First-principles data

Calculations on K2B2Se7 (No. 2) with HSE yield a unit-cell edge length a of 7.236 Å, a unit-cell parameter b of 8.714 Å and a c-axis lattice parameter of 11.28 Å.

Calculations on Ba2SrPbSe4 (P2/m) with HSE yield a unit-cell edge length a of 7.863 Å, a unit-cell parameter b of 4.547 Å and a c-axis lattice parameter of 7.884 Å.

Calculations on cadmium on the aluminum site in AlNiLa (No. 14) (1 of 8 replaced) with r²SCAN yield a unit-cell edge length a of 6.018 Å, a unit-cell parameter b of 6.439 Å, a c-axis lattice parameter of 8.289 Å, an average distance from the dopant site to its 3 nearest neighbors of 2.591 Å and a relative variation of the volume per atom of 1.321 %.

With HSE, we obtain for CsKPdH2 (I4mm) a unit-cell edge length a of 4.322 Å and a c-axis lattice parameter of 13.60 Å.

Calculations on zirconium on the hafnium site in HfTi2CN2 (No. 164) (12.5% Zr-doped) with r²SCAN yield a unit-cell edge length a of 3.103 Å, a c-axis lattice parameter of 15.10 Å, an average distance from the dopant site to its 6 nearest neighbors of 2.265 Å and a relative variation of the volume per atom of 0.192 %.

Calculations on Nb2HfB4 (No. 71) with r²SCAN yield a unit-cell edge length a of 3.159 Å, a unit-cell parameter b of 3.358 Å, a c-axis lattice parameter of 14.17 Å, a calculated density of 9.006 g/cm^3, a mean NN distance of 2.093 Å and a mean Hf–neighbor distance (12 nearest neighbors) of 2.495 Å.

Calculations on Co substituting for Ru in NaBa3RuO6 (R-3c) (1 in 4) with HSE (remark: not the ground state) yield a unit-cell edge length a of 10.07 Å, a c-axis lattice parameter of 11.84 Å, an average distance from the dopant site to its 6 nearest neighbors of 1.896 Å and a relative variation of the volume per atom of -0.967 %.

Calculations on Sn6Ge5Si (No. 156) with r²SCAN yield a unit-cell edge length a of 4.305 Å and a c-axis lattice parameter of 21.43 Å.

Calculations on TiZr2HfN4 (No. 99) with r²SCAN yield a unit-cell edge length a of 3.187 Å, a c-axis lattice parameter of 8.977 Å, a calculated density of 8.466 g/cm^3, a mean NN distance of 2.186 Å and a minimum interatomic distance of 2.138 Å.

With r²SCAN, we obtain for germanium on the phosphorus site in InNaP (No. 12) (1 of 12 replaced) a unit-cell edge length a of 10.36 Å, a unit-cell parameter b of 4.156 Å, a c-axis lattice parameter of 7.224 Å, an average distance from the dopant site to its 7 nearest neighbors of 2.887 Å and a relative variation of the volume per atom of 0.750 %.

With r2SCAN+rVV10, we obtain for NiIn15Se16 (No. 156) a unit-cell edge length a of 8.041 Å and a c-axis lattice parameter of 16.47 Å.

Calculations on Al5Ni2Co2Ru (No. 8) with r²SCAN yield a unit-cell edge length a of 7.065 Å, a unit-cell parameter b of 4.078 Å, a c-axis lattice parameter of 8.666 Å, a calculated density of 6.512 g/cm^3, a mean NN distance of 2.474 Å and a conventional-cell β of 105.7 °.

With r2SCAN+D3(BJ), we obtain for arsenic on the selenium site in AlSeI (No. 12) (1 of 12 replaced) a unit-cell edge length a of 15.15 Å, a unit-cell parameter b of 3.859 Å, a c-axis lattice parameter of 7.200 Å, an average distance from the dopant site to its 3 nearest neighbors of 2.413 Å and a relative variation of the volume per atom of -0.370 %.

With r²SCAN, we obtain for Cu9Sc2Ca (No. 12) a unit-cell edge length a of 8.701 Å, a unit-cell parameter b of 5.024 Å and a c-axis lattice parameter of 8.566 Å.

Calculations on germanium on the aluminum site (next to 2 Al, 4 B and 8 Ru) in Al3Ru4B2 (No. 123) (1 of 12 replaced) with r²SCAN yield a unit-cell edge length a of 8.497 Å, a c-axis lattice parameter of 2.928 Å, an average distance from the dopant site to its 14 nearest neighbors of 2.587 Å and a relative variation of the volume per atom of 0.279 %.

Calculations on zinc on the indium site in In3Ag2RhLa3 (No. 157) (1 of 9 replaced) with r²SCAN yield a unit-cell edge length a of 7.588 Å, a c-axis lattice parameter of 4.498 Å, an average distance from the dopant site to its 12 nearest neighbors of 3.193 Å and a relative variation of the volume per atom of -0.943 %.

With GGA-PBEsol, we obtain for ordered Hf0.2Zr0.8C (No. 139) a unit-cell edge length a of 3.293 Å and a c-axis lattice parameter of 23.28 Å.

With r²SCAN, we obtain for tellurium on the phosphorus site (site 3 of 4) in SnAu3P7 (No. 11) (1 of 28 replaced) a unit-cell edge length a of 6.347 Å, a unit-cell parameter b of 11.17 Å, a c-axis lattice parameter of 6.512 Å, an average distance from the dopant site to its 4 nearest neighbors of 2.663 Å and a relative variation of the volume per atom of 2.187 %.

Calculations on Pt3SnSSe7 (No. 156) with r2SCAN+D3(BJ) yield a unit-cell edge length a of 3.730 Å and a c-axis lattice parameter of 21.93 Å.

With r²SCAN, we obtain for Hf substituting for Ti (next to 4 Co, 4 Mo and 6 Ti) in Ti4MoCo3 (P4/mmm) (1 in 16) a unit-cell edge length a of 3.046 Å, a c-axis lattice parameter of 11.86 Å, an average distance from the dopant site to its 14 nearest neighbors of 2.857 Å and a relative variation of the volume per atom of 1.175 %.

Calculations on tungsten on the zinc site (site 2 of 3) in Mo2Zn3O9 (No. 11) (1 of 6 replaced) with r²SCAN yield a unit-cell edge length a of 7.761 Å, a unit-cell parameter b of 7.122 Å, a c-axis lattice parameter of 8.532 Å, an average distance from the dopant site to its 5 nearest neighbors of 1.989 Å and a relative variation of the volume per atom of 1.175 %.

Calculations on oxygen on the carbon site (next to 6 Ta) in VTa4C5 (No. 139) (1 of 25 replaced) with r²SCAN yield a unit-cell edge length a of 3.129 Å, a c-axis lattice parameter of 22.12 Å and a relative variation of the volume per atom of 0.575 %.

With r2SCAN+rVV10, we obtain for chlorine on the tellurium site (site 1 of 4) in Mo4S3SeTe4 (No. 156) (1 of 12 replaced) a unit-cell edge length a of 3.354 Å, a c-axis lattice parameter of 26.64 Å, an average distance from the dopant site to its 3 nearest neighbors of 2.465 Å and a relative variation of the volume per atom of -1.358 %.

With r²SCAN, we obtain for Nb2LiNaSe4 (No. 164) a unit-cell edge length a of 3.543 Å, a c-axis lattice parameter of 14.17 Å, a calculated density of 5.731 g/cm^3, a mean NN distance of 2.668 Å and a minimum interatomic distance of 2.626 Å.